DFT results

- Ag4Zn in C2/m, (110) surface, 10.2 Å film: DFT (r2SCAN) ⟨dNN⟩ 2.769 Å, slab thickness between the outermost nuclei 9.283 Å, minimum nearest-neighbour distance 2.720 Å
- Rb2CdPb in Cmcm, In substitutional on Pb (In_Pb), substituted fraction x = 1/8: revPBE0 total magnetic moment per cell 1 Bohr magnetons
- Sb2STe2 in P2/m: r²SCAN+D3(BJ) computed Eg^dir 0.373 eV
- ZrRh3B in Pm-3m, Pd substitutional on Rh (Pd_Rh), substituted fraction x = 1/24: DFT (r2SCAN) unit-cell parameter a 4.114 Å, average distance from the impurity site to the 2 nearest atoms 2.072 Å, change in average atomic volume 0.313 %
- MgIn2S2Te2 in C2: WC (remark: doubtful) direction-averaged hole mass mh (harmonic mean) 0.402 m_0
- Rb4AuBr3 in Cmmm, neutral Rb vacancy (V_Rb) (next to 1 Au and 5 Br), pure-element reservoirs, 32-atom supercell: DFT (PBEsol) ΔEf 4.25 eV
- VRuCoSi3 in R3m, neutral Co vacancy (Vac_Co), simulation box of 24 atoms: hybrid DFT (HSE06) DOS within ~0.4 eV of EF 0.373 states/eV per atom
- Mn2CoO6, Fe substituting for Mn in a sheet, 25% Fe: DFT (PBEsol) (remark: not the ground state) thickness d from the bottommost to the topmost atom 1.922 Å, average distance from the impurity site to the 6 nearest atoms 1.860 Å, relative variation of the area per atom -0.367 %
- La4Zn3Ga in R-3m: hybrid DFT (HSE06) formation energy per atom -0.42 eV atom⁻¹
- CdZn3Se3Te in R3m: DFT-LDA computed band gap 0.62 eV
- rhombohedral boron nitride, neutral B interstitial (B_i), simulation box of 50 atoms: hybrid DFT (HSE06) computed HOMO-LUMO gap 1.634 eV, total magnetic moment per cell 1 Bohr magnetons, largest local magnetic moment (spin contribution) 0.241 Bohr magnetons
- RbBeCl3 in Cmc21, (010) surface plane, 6.9 Å slab: hybrid DFT (HSE06) computed Eg^dir 6.503 eV